DFT results

gas-phase dissociative ionization e⁻ + Si(nPr) → Si⁺ + nPr + 2 e⁻
functional: PBE0-D3(BJ)//ωB97X-D3(BJ)
remark: not checked against measurements
thermochemical threshold energy at 0 K: 11.00 eV

gas-phase dissociative ionization e⁻ + InF3(NCMe) → InF3⁺ + MeCN + 2 e⁻, NCMe: acetonitrile
functional: r2SCAN-D4//ωB97X-D3(BJ)
remark: not checked against measurements
thermochemical threshold energy at 0 K: 13.70 eV

the gas-phase dissociative electron attachment e⁻ + Mg(OH)(OMe) → Mg(OMe)⁻ + OH
functional: ωB97M-V//ωB97X-D3(BJ)
remark: not checked against measurements
thermochemical threshold energy at 0 K: 3.43 eV

gas-phase dissociative electron attachment e⁻ + Ru(CO)(NH3) → Ru(NH3)⁻ (as loosely held pieces) + CO
functional: r2SCAN-D4//ωB97X-D3(BJ)
remark: not checked against measurements
thermochemical threshold energy at 0 K: 2.58 eV